Computed values

Compound  Space group  Case  Functional  Result
LaAg9Zn3  P-1  neutral Zn-site vacancy (VZn) (next to 10 Ag), supercell size: 26 atoms  r2SCAN  density of states within about 0.4 eV of the Fermi energy 0.371 states/eV per atom
hexagonal ZrP  P63/mmc  -  SCAN  density of states within about 0.4 eV of the Fermi energy 0.297 states/eV per atom
InSbSe4  P2/m  -  LDA  density of states within about 0.4 eV of the Fermi energy 0.491 states/eV per atom
ZrNbCN  Pmm2  O dopant on a N site (ON) (next to 4 Nb and 2 Zr), 1 out of 8  MS-B86bl  density of states within about 0.4 eV of the Fermi energy 0.283 states/eV per atom
CoPtNiAl3  P4/mmm  Ag dopant on a Pt site (AgPt), 1 out of 8  r2SCAN  density of states within about 0.4 eV of the Fermi energy 0.416 states/eV per atom
Hf6Al2N  Fm-3m  -  r2SCAN-L  density of states within about 0.4 eV of the Fermi energy 0.778 states/eV per atom
HfCrAl4  Pmma  -  vdW-DF-C09  density of states within about 0.4 eV of the Fermi energy 0.568 states/eV per atom; spin polarization around the Fermi energy -8.26 %; largest atomic spin magnetic moment 1.036 μB
MgHf2Pd9  P4/mmm  Zn substituting for Pd (site 2 of 4), 1 in 18  r2SCAN  density of states within about 0.4 eV of the Fermi energy 0.253 states/eV per atom
YCu6O8Cl  Fm-3m  Ni dopant on a Cu site (NiCu), 1 out of 12  r2SCAN  density of states within about 0.4 eV of the Fermi energy 0.465 states/eV per atom
PdRhSe3  R-3  Sc dopant on a Rh site (ScRh), 1 out of 6  r2SCAN-L  density of states within about 0.4 eV of the Fermi energy 0.561 states/eV per atom
PdNiCuIn2  P3m1  -  HSE06  density of states within about 0.4 eV of the Fermi energy 0.346 states/eV per atom
Heusler FeCo2Ge  Fm-3m  Al dopant on a Ge site (AlGe), 1 out of 8  PBEsol  density of states within about 0.4 eV of the Fermi energy 1.041 states/eV per atom; spin polarization around the Fermi energy -63.80 %; total spin moment per cell 43.46 μB; largest atomic spin magnetic moment 2.825 μB